First-principles data

| crystal | case | theory | remark | result |
|---|---|---|---|---|
| uncovered (0001) face of ruthenium | C atom (in CH3; bonded to 3 H, and to 2 Ru of the surface) of the adsorbed product of the step AlMe3 → AlMe2* + Me*, surface coverage 0.99 nm⁻² | RPBE ΔSCF on r²SCAN+rVV10 geometries | not checked against measurements; the product may have lower forms | C 1s XPS chemical shift vs. gas-phase Al(CH3)3 (its C bonded to 3 H and Al), corrected by adding the work function of the surface without the adsorbate -0.61 eV |
| a-SiO2 (4.1 OH/nm²) | C atom (bonded to 3 H and Al; C-Al 2.01 Å) of intact adsorbed AlMe3, surface coverage 0.69 nm⁻² | r²SCAN ΔSCF on r²SCAN+rVV10 geometries | not checked against measurements; one small patch, and a learned potential made the glass; the surface is metastable, as it has a lower form; at best metastable, as a reacted form is lower | C 1s BE shift from the vapor-phase AlMe3 value for C with bonds to 3 H and Al -0.80 eV; C 1s BE shift (initial-state only, vs. C bound to 3 H and Al in Me3Al gas) -0.06 eV; final-state (screening) part of the C 1s shift (relative to C bonded to 3 H and Al in gaseous AlMe3) -0.74 eV |